Calculated properties

Calculations on the reaction MoH2Cp2* → MoH2(cyclo[CCHCHCHCH])(Cp)* + H* on Mo(110) precovered with 1.7 (Cp) per nm² (lateral cell area: 1.75 nm²) with harmonic transition-state theory on rev-vdW-DF2 (remark: this method missed its lab check on clean surfaces' barriers; may be too fast, as any rise to the separated fragments isn't counted) yield a log10 of the forward rate constant in s⁻¹ at 200 °C of 4.2, a log10 of the forward rate constant in s⁻¹ at 300 °C of 5.8, a log10 of the forward rate constant in s⁻¹ at 400 °C of 6.9 and a log10 of the reactive uptake coefficient at 300 °C, excluding site blocking by the layer of 0.0.
Calculations on the reaction RuF* → Ru* + F* on Ru(0001) precovered with 7.9 SiF per nm² (1.02 nm² cell) with harmonic transition-state theory on RPBE//rev-vdW-DF2 (remark: the layer rearranges into a lower form than its reference; the layer has a lower arrangement that the search missed; the barrier may be too high, as the path starts above the reactants' lowest state; counts from the reactant's rearranged layer; the top may be too high, as its layer is in a higher form than the reactant's; the search may have missed a lower arrangement of the layer; a lower path, on which other bonds change too, may exist) yield a log10 of the forward rate constant in s⁻¹ at 200 °C of -7.9, a log10 of the forward rate constant in s⁻¹ at 300 °C of -4.3 and a log10 of the forward rate constant in s⁻¹ at 400 °C of -1.8.
With harmonic transition-state theory on r²SCAN+rVV10//rev-vdW-DF2, we obtain for the elementary step CH3C(O)NC* + * → CH3CO* + CN* on Rh(111) (remark: the same calculation in rev-vdW-DF2 missed its lab check on barriers; the slab's lower magnetic state isn't used) a log10 of the forward rate constant in s⁻¹ at 200 °C of 2.1, a log10 of the forward rate constant in s⁻¹ at 300 °C of 3.9, a log10 of the forward rate constant in s⁻¹ at 400 °C of 5.1 and a log10(k_rev/s⁻¹) at 300 °C, per site at unit coverages of 4.4.
With harmonic transition-state theory on r²SCAN+rVV10//rev-vdW-DF2, we obtain for HCHO* dissociation into HCO* and H* on the Si-terminated C49-TiSi2(021) surface (a < c < b) (remark: the same calculation in rev-vdW-DF2 missed its lab check on barriers; the surface itself rearranges) a log10 of the forward rate constant in s⁻¹ at 200 °C of 1.7, a log10 of the forward rate constant in s⁻¹ at 300 °C of 3.7 and a log10 of the forward rate constant in s⁻¹ at 400 °C of 5.1.